Crystal & Space group & System & Theory & Result \\
\hline
Ga2Ti8GeO21 & Imm2 & - & B3LYP & calculated band gap with spin-orbit coupling 4.95 eV; density 3.50 g/cm³; energy above competing phases 75 meV/atom \\
TiFeIrAl intermetallic & F-43m, No. 216 & temperature: 300, bands: hse06, carriers: electrons, doping: 19 & strained cells' levels (r2SCAN, without spin-orbit coupling) & electrons' deformation potential 2.3 eV \\
lithium tantalum telluride (Li$_3$TaTe$_4$) & P-43m, No. 215 & temperature: 300 & HSE06 & lattice thermal conductivity in its best direction at 300 K by the Boltzmann equation in HSE06 1.15 W/(m K); mean lattice thermal conductivity with one isotope of each element at 300 K by the Boltzmann equation in HSE06 1.16 W/(m K); share of the heat-carrying phonons' scattering that is by four-phonon collisions in HSE06 at 300 K 47 %; free path beyond which half of the heat is carried at 300 K by the Boltzmann equation in HSE06 60.1 nm; lattice thermal conductivity along a at 300 K by the Boltzmann equation in HSE06 1.15 W/(m K); lattice thermal conductivity along b at 300 K by the Boltzmann equation in HSE06 1.15 W/(m K) \\
Br1 Cu1 Te1 & P4$_1$22, No. 91 & carriers: electrons & HSE06 & least vertical distance from the electrons' band to the next, near its edge, in HSE06 without spin-orbit coupling, up to 5 eV 0.00 eV \\
manganese aluminum silicide (MnAlSi) & P4/nmm, No. 129 & - & r2SCAN & net magnetic moment 0.7 μB/atom \\
TaPtGa & F-43m & - & r2SCAN & formation energy -0.7 eV/atom \\
Cd3 O2 Se1 & Pnma, No. 62 & spin-paired calculation & r2SCAN+rVV10 & volume 20 Å³/atom \\
neodymium nickel germanide (NdNiGe$_2$) & Cmcm, No. 63 & - & r2SCAN & volume 19 Å³/atom \\
Sc7Sb9S24 & P1 & - & r2SCANh & net magnetic moment 0.0 μB/atom \\
Al1 N3 O1 Si2 & P2$_1$/m, No. 11 & temperature: 300, grain: 20 & Boltzmann equation in r2SCAN & mean lattice thermal conductivity at 300 K by the Boltzmann equation in r2SCAN 118.81 W/(m K); lattice thermal conductivity in its worst direction at 300 K by the Boltzmann equation in r2SCAN 75.70 W/(m K); ratio of the best direction's lattice thermal conductivity to the worst's at 300 K by the Boltzmann equation in r2SCAN 2.59; mean width of the phonons, as a share of their frequency, at 300 K by the Boltzmann equation in r2SCAN 0.25 %; share of the lattice thermal conductivity that is tunnelling between modes at 300 K by the Boltzmann equation in r2SCAN 0.17 %; mean lattice thermal conductivity in r2SCAN at 300 K in grains of 20 nm 20.1 W/(m K) \\
cobalt iron sulfide (CoFe$_2$S$_3$) & Imm2, No. 44 & gap: own, wavelength: 193, period: 100, width: 30, height: 150 & Meep, on r2SCAN & wire-grid extinction ratio at 193 nm 38.1 dB; wire-grid transmittance at 193 nm 29 % \\
O2 Po1 & Pbca, No. 61 & - & Meep, on r2SCAN with the gap of HSE06 & efficiency of a flat lens's zone at 532 nm 62 % \\